rev-vdW-DF2 run on Ta4W3Mo intermetallic in Pmmm, #47, neutral W vacancy (site 2 of 2), 32-atom supercell, elemental reference states (remark: doubtful: it includes the strain energy of another functional's geometry) finished: defect formation energy = 3.38 eV
r2SCAN+rVV10 run on VNi2Si3 in R3m, neutral Si-on-Ni antisite (next to 5 Si and 3 V), 24-atom cell, from the pure elements finished: defect formation energy = 1.99 eV